DFT results

- GaHfNi4 (Cmmm): optB88-vdW average DOS within approximately ±0.2 eV of the Fermi level 0.677 states/eV per atom
- Ag2Hf (P6/mmm), constrained to the HfCu2 lattice: TM average DOS within approximately ±0.2 eV of the Fermi level 0.488 states/eV per atom, mean Fermi velocity ⟨vF⟩ 5.453 10⁵ m/s
- Bi2Co2TiV (P-4m2): DFT-PBEsol average DOS within approximately ±0.2 eV of the Fermi level 0.716 states/eV per atom, spin polarization P close to the Fermi level 91.63 %, G_Hill 46.57 GPa, Hill-averaged Young's modulus 125.4 GPa, C11 194.8 GPa, C12 126.4 GPa
- RhS2Te (C2/m), +2.4% isotropic strain within the (001) plane: DFT-PBEsol average DOS within approximately ±0.2 eV of the Fermi level 0.338 states/eV per atom, mean Fermi velocity ⟨vF⟩ 5.491 10⁵ m/s, E(ε) − E(0) 12.38 meV atom⁻¹, ⟨σ∥⟩ (tension positive) 3.872 GPa
- AuSnSb2 (Cmmm): DFT-r2SCAN average DOS within approximately ±0.2 eV of the Fermi level 0.434 states/eV per atom, mean Fermi velocity ⟨vF⟩ 9.654 10⁵ m/s
- N2Ti3W (Imm2): DFT-PBEsol (remark: doubtful: the average over energy may be far from the value at the Fermi level itself, and can even change the other way) average DOS within approximately ±0.2 eV of the Fermi level 0.699 states/eV per atom
- AlRu2 (P-3m1): DFT-r2SCAN (remark: not the ground state) average DOS within approximately ±0.2 eV of the Fermi level 0.317 states/eV per atom, spin polarization P close to the Fermi level -18.74 %, maximum site-projected spin moment 1.522 μ_B
- Sn3Pb3Si2 (P3m1), +0.5% biaxial strain in the (0001) plane: DFT-r2SCAN average DOS within approximately ±0.2 eV of the Fermi level 0.184 states/eV per atom, E(ε) − E(0) 0.334 meV atom⁻¹, ⟨σ∥⟩ (tension positive) 0.387 GPa
- Co3Ni (Pm-3m), at a pressure of 6 GPa: DFT-r2SCAN average DOS within approximately ±0.2 eV of the Fermi level 0.758 states/eV per atom, spin polarization P close to the Fermi level -68.22 %, maximum site-projected spin moment 1.947 μ_B
- BaGe2YZn2 (P-3m1), constrained to the BaCaZn2Ge2 lattice: rSCAN average DOS within approximately ±0.2 eV of the Fermi level 0.594 states/eV per atom
- NbPtSe6Ti (P3m1): LDA (VWN) average DOS within approximately ±0.2 eV of the Fermi level 0.403 states/eV per atom
- GeNbPd (P-6m2): SCAN+rVV10 average DOS within approximately ±0.2 eV of the Fermi level 0.673 states/eV per atom
- Ti2Se (P63/mmc), on the lattice of Ti2S: DFT-HSE06 average DOS within approximately ±0.2 eV of the Fermi level 0.357 states/eV per atom
- S2Sc3 (R-3m), +2.4% strain applied along the [0001] axis: WC average DOS within approximately ±0.2 eV of the Fermi level 0.964 states/eV per atom
- ScRuCo2C (P4/mmm): DFT-r2SCAN average DOS within approximately ±0.2 eV of the Fermi level 0.401 states/eV per atom, spin polarization P close to the Fermi level -10.49 %, maximum site-projected spin moment 1.022 μ_B
- N4NbTiZr2 (P3m1): DFT (LDA) average DOS within approximately ±0.2 eV of the Fermi level 0.400 states/eV per atom
- C3HfY2 (I4/mmm): DFT-HSE06 average DOS within approximately ±0.2 eV of the Fermi level 0.517 states/eV per atom
- BiCuPb (F-43m), at a pressure of 3 GPa: DFT (LDA) average DOS within approximately ±0.2 eV of the Fermi level 0.304 states/eV per atom, mean Fermi velocity ⟨vF⟩ 6.084 10⁵ m/s
- BaCu2MgP2 (P-3m1), +0.5% isotropic strain within the (11-20) plane: DFT-PBEsol average DOS within approximately ±0.2 eV of the Fermi level 0.112 states/eV per atom, E(ε) − E(0) 0.451 meV atom⁻¹, ⟨σ∥⟩ (tension positive) 0.775 GPa
- β-AlLi, under biaxial strain of +2.25% in the (110) plane, other dimensions fixed: HSE12 (remark: doubtful: the k-mesh, or the interpolation on it, may be too coarse) average DOS within approximately ±0.2 eV of the Fermi level 0.109 states/eV per atom
- F6FeNb (Fm-3m): DFT-PBEsol average DOS within approximately ±0.2 eV of the Fermi level 0.603 states/eV per atom, spin polarization P close to the Fermi level -100 %, G_Hill 28.80 GPa, Hill-averaged Young's modulus 77.72 GPa, C11 183.2 GPa, C12 37.55 GPa
- GeLa3Zn2 (P4/mmm): DFT-HSE06 average DOS within approximately ±0.2 eV of the Fermi level 0.809 states/eV per atom
- TiTa3Si2 (Fmm2): MS-PBEl average DOS within approximately ±0.2 eV of the Fermi level 0.595 states/eV per atom
- BaLaNiO4 (I4mm): MGGAC average DOS within approximately ±0.2 eV of the Fermi level 0.160 states/eV per atom